Calculated properties

The (001) surface of Pd3CuZn [Cmcm] (6.1 Å film) was studied in MACE-MPA-0 (machine-learned potential), where its surface energy γ equals 1.3 J/m². Within r2SCAN meta-GGA, As_S in tetragonal MgAg2TiS4 [I-4, #82] (site fraction 1/16) is found to have a total spin moment per cell of 1 Bohr magnetons and a maximum site-projected spin moment of 0.284 Bohr magnetons. Within PET-MAD-S 1.6 (machine-learned potential), neutral Va_Si (next to 4 C) in rhombohedral Si4C3Sn [R3m, #160] (32-atom cell, chemical potentials of the pure elements) is found to have a formation enthalpy of 5.9 eV. cubic NbO (niobium(II) oxide) [Pm-3m, #221] was studied in r2SCAN meta-GGA, where its DOS near EF (about ±0.4 eV) equals 0.370 states/eV per atom.